Computed values

Within PBE, BAlSb2 in R3m is found to have an atomic volume of 24.1 A^3/atom.
Within WC, GaAlSbBi in P3m1 is found to have an atomic volume of 30.2 A^3/atom.
PdNiGeSi in Pm (at a pressure of 3 GPa) was studied in r2SCAN, where its atomic volume equals 13.8 A^3/atom.
Within MACE-MPA-0 (machine-learned potential), RuNiGeSi in Pmn2_1 ([100] axis strained uniaxially by -1%) is found to have an atomic volume of 13.7 A^3/atom.
Cu4As2Se in P-6m2 was studied in MACE-MPA-0 (machine-learned potential), where its atomic volume equals 19.3 A^3/atom.
MoSn2 intermetallic in P6_222 was studied in PBE, where its atomic volume equals 19.9 A^3/atom.
Within PBEsol, Pb4Zn2Se4TeS in Amm2 is found to have an atomic volume of 26.2 A^3/atom.
Bi2ScAlO6 in P4/mmm was studied in PBEsol, where its atomic volume equals 11.8 A^3/atom.